First-principles data

Calculations on an Ag dopant on an Au site in AuBi6Pd3Sb2 (R-3) (site fraction 1/4) with MACE-MPA-0 (machine-learned potential) yield a substitutional energy of 0.52 eV.
Calculations on a neutral missing Li atom in Br4FeLi2 (Cmmm) (periodic cell with 28 atoms) with r2SCAN yield an average outward movement of the atoms coordinating the defect site of 0.038 angstrom and a maximum change in position of a host atom of 0.109 angstrom.
With LDA, we obtain for Hf3Ge2 (P4/mbm) a near-Fermi-level density of states (DOS, window half-width ≈ 0.4 eV) of 0.673 states/eV per atom.
Calculations on an ultrathin sheet of Hf2S5SeSn (Cm) (layer number N = 1) with LDA yield a CBM depth below vacuum of 5.71 eV.
With PBEsol, we obtain for a C dopant on a N site (site 2 of 3) in InN3ScY (Imm2) (site fraction 1/15) a lattice constant a of 3.324 angstrom, a b-axis lattice constant of 4.719 angstrom, a c-axis lattice parameter of 9.811 angstrom, an average distance from the dopant site to its 6 nearest neighbors of 2.348 angstrom and a volumetric strain based on volume per atom of 0.821 %.
With rVV10, we obtain for a neutral Cu vacancy in CuSO3 (C2/m) (30-atom cell) (remark: doubtful) a total spin moment ms of the cell of 0.203 μ_B and a largest local magnetic moment (spin contribution) of 0.389 μ_B.
With rMS-RPBEl, we obtain for a Sb dopant on a Ta site (site 2 of 2) in N4Ta2TiW (P3m1) (doped with 25% antimony) a near-Fermi-level density of states (DOS, window half-width ≈ 0.4 eV) of 0.281 states/eV per atom.
With r2SCAN, we obtain for a Sb dopant on a Sn site in In2O6SnSr (R3) (site fraction 1/4) a lattice constant a of 5.636 angstrom, a c-axis lattice parameter of 14.95 angstrom, an average distance from the dopant site to its 6 nearest neighbors of 2.039 angstrom and a volumetric strain based on volume per atom of 0.924 %.